| Formula | Symmetry | Method | Onset of direct absorption at 1 per μm [eV] | Theoretical onset above band gap [eV] | Onset of direct absorption at 10 per μm [eV] | Direct absorption at 589 nm [per μm] | Efficiency of an ideal solar cell 0.5 μm thick by direct absorption [%] |
|---|---|---|---|---|---|---|---|
| monoclinic Na3AsF6 | P21/c | r2SCAN shifted to the HSE06 gap | 6.01 | 0.03 | 6.07 | 0.00 | 0.0 |
| monoclinic C3H7Br2NO2Pb | P21/c | r2SCAN+rVV10 shifted to the HSE06 gap | 3.27 | 0.05 | 3.76 | 0.00 | 2.4 |
| C15H14ClN | Cc | r2SCAN+rVV10 shifted to the HSE06 gap | 3.42 | 0.03 | 3.46 | 0.00 | 1.4 |
| triclinic C9H11NO3S | P-1 | r2SCAN+rVV10 shifted to the HSE06 gap | 3.39 | 0.16 | 6.02 | 0.00 | 1.2 |
| triclinic PbV(OH)2F3 | P-1 | r2SCAN+U+rVV10 shifted to the HSE06 gap | 4.75 | 1.33 | 5.54 | 0.00 | 0.4 |
| KLi2AgBr4 | I-42m | r2SCAN+rVV10 shifted to the HSE06 gap | 4.49 | 0.03 | 5.51 | 0.00 | 0.0 |
| Na2PbSnF6 | R3 | r2SCAN shifted to the HSE06 gap | 4.90 | 0.00 | 5.18 | 0.00 | 0.0 |
| trigonal LiBaBiCl6 | P312 | r2SCAN shifted to the HSE06 gap + SOC | 3.73 | 0.01 | 3.87 | 0.00 | 0.5 |
| monoclinic Rb2(SH)Br | P21/m | r2SCAN+rVV10 shifted to the HSE06 gap | 4.64 | 0.09 | 5.80 | 0.00 | 0.0 |
| triclinic C12H13N2O8V | P-1 | r2SCAN+rVV10 shifted to the HSE06 gap | 4.46 | 0.07 | 4.91 | 0.00 | 0.0 |
| monoclinic RbKZrO3 | C2/c | r2SCAN shifted to the HSE06 gap | 5.36 | 0.40 | 6.32 | 0.00 | 0.0 |
| rhombohedral Rb2MgNp3O12 | R-3m | r2SCAN shifted to the HSE06 gap | 2.89 | 0.01 | 4.23 | 0.00 | 1.8 |
| orthorhombic KNaReH9 | Pnma | r2SCAN shifted to the HSE06 gap | 6.76 | 0.08 | 6.85 | 0.00 | 0.0 |
| RbKAgCl3 | P21/m | r2SCAN+rVV10 shifted to the HSE06 gap | 4.15 | 0.04 | 6.43 | 0.00 | 0.0 |
| monoclinic C5H11ClN4O | P21 | r2SCAN+rVV10 shifted to the HSE06 gap | 5.56 | 0.24 | 6.56 | 0.00 | 0.0 |
| monoclinic C2H5NS | P21/c | r2SCAN+rVV10 shifted to the HSE06 gap | 3.93 | 0.15 | 4.47 | 0.00 | 0.1 |